Calculations on O6 Sr1 Te1 Zr1 [P312, #149] (at 3 GPa) with DD-r2SCANH yield a theoretical VBM–CBM gap of 6.04 eV.
Calculations on Cd1 H12 O9 Te1 [R3, #146] (at 3 GPa) with DSH yield a theoretical VBM–CBM gap of 7.76 eV.